chalcopyrite AGS (space group No. 122) was studied in LDA, where its theoretical largest Eg near the Fermi energy equals 1.091 eV and its theoretical HOMO-LUMO gap equals 1.091 eV. When it is measured, the band gap is 2.7 eV (300 K, thermal gap).
Ta5Se2 (space group I4/mmm) was studied in LDA, where its DOS near EF (about ±0.2 eV) equals 0.634 states/eV per atom.
Within r²SCAN, the (010) surface of NiCu2Sn4 (space group C2/m) (4.1 Å film) is found to have a DOS near EF (about ±0.2 eV) of 0.531 states/eV per atom.
A neutral calcium vacancy (VCa) in SrCaIr2Si2 (strontium calcium iridium silicide) (space group No. 99) (24-atom supercell, elemental reference states) was studied in optB86b-vdW (remark: doubtful: it includes the strain energy of another functional's geometry), where its defect formation enthalpy ΔHf equals 2.4 eV.